DFT results

orthorhombic NiFeB [Fmmm], ε<sub>biax</sub> = -2% in the (010) plane
functional: MACE-MPA-0 (machine-learned potential)
energy difference ΔE with respect to the unstrained lattice: 10.07 meV atom⁻¹
direction-averaged in-plane stress σ<sub>ip</sub> (positive for tension): -9.282 GPa